DFT results

CdBeO2 in I-42d by HSE => computed energy band gap 2.93 eV
SeO2 in P42/mbc by DD-RSH-CAM with spin-orbit coupling => computed energy band gap 6.56 eV
ThAsH in P6_3/mmc, No. 194 by r²SCAN => computed energy band gap 1.01 eV
Cs5BiMo4O16 in C2/c, No. 15 by HSE => computed energy band gap 4.86 eV